Crystal	Space group	Case	Theory	Remark	Result
Ta5Mo3	C2/m	-	DFT (LDA)	doubtful: it includes the strain energy of another functional's geometry	ΔH$_{f}$ -0.13 eV per atom
Ba$_{2}$ZnAl$_{2}$	C2/m	Au at the Zn position, 1 out of 7	DFT (r2SCAN)	-	energy of substitution -0.98 eV
BaPtGe$_{3}$	I4mm	Pd at the Pt position, 1 out of 5	DFT (r2SCAN)	-	unit cell dimension a 4.594 Å; unit-cell edge length c 10.28 Å; mean dopant-site bond length (CN = 5) 2.565 Å; ΔV/V (per-atom volumes) 0.144 %
UAsS	P4/nmm	neutral vacant S site, vs. pure elements, 24 atoms/cell	SevenNet-0 (machine-learned potential)	-	defect formation energy 3.81 eV
mercuric iodide	-	neutral vacant Hg site in a sheet, periodic cell with 24 atoms	DFT (r2SCAN)	-	vertical distance between the top and bottom atoms 6.601 Å; displacement d$_{max}$ of the most displaced host atom 2.334 Å
Zr$_{3}$Co$_{2}$In$_{3}$	P31m	neutral In self-interstitial, vs. pure elements, 24 atoms/cell	DFT (PBEsol)	-	defect formation energy 2.73 eV
HfZr$_{3}$S$_{4}$Se$_{4}$	P1	neutral vacant Se site (site 4 of 4), periodic cell with 24 atoms	rVV10	doubtful: it relaxed to a cell whose proportions differ from the given one's by over 8%	total spin magnetic moment of the cell 1.003 μ_B; largest local magnetic moment (spin contribution) 0.121 μ_B
Rb2O	R-3m	neutral H interstitial, 24-atom cell	B1WC	-	calculated energy separation between the highest filled and lowest empty states 0.000 eV